a bilayer of α-In2Se3 (fourfold side up) on α-In2Se3 (fourfold side down) sliding from AbBcA BaCcB to AbBcA CbAaC stacking, at -4% biaxial strain, sites lettered from the bottom, anions in capitals
functional: r2SCAN+rVV10
remark: not checked against measurements; a layer's own planes slip at some shifts, so it may keep its form only by symmetry
shear domain wall energy (Frenkel-Kontorova model): 0.658 eV/nm
tensile-type domain boundary energy (Frenkel-Kontorova): 1.251 eV/nm
width of a tensile stacking boundary according to the Frenkel-Kontorova model: 7.64 nm

parallel InSe homobilayer undergoing a sliding-induced stacking transition from AbbA BccB to AbbA CaaC, at 0.5 GPa vertical pressure, sites listed from the bottom up, capitals for anions
functional: r2SCAN+rVV10
remark: not checked against measurements
shear domain wall energy (Frenkel-Kontorova model): 0.745 eV/nm
tensile-type domain boundary energy (Frenkel-Kontorova): 1.253 eV/nm
width of a tensile stacking boundary according to the Frenkel-Kontorova model: 5.30 nm